{"compound": "ZnN6", "space_group": "No. 14", "system": "-0.75% uniaxial strain along [010]", "method": "r²SCAN+D3(BJ)-ATM", "remark": "doubtful: the cell isn't fully relaxed", "strain energy per atom [meV/atom]": 0.069, "applied uniaxial stress (σ > 0 for tension) [GPa]": -0.203}
{"compound": "AlBN2", "space_group": "No. 160", "system": "-1.5% uniaxial strain along [0001]", "method": "AM05", "calculated minimum direct band gap [eV]": 3.801}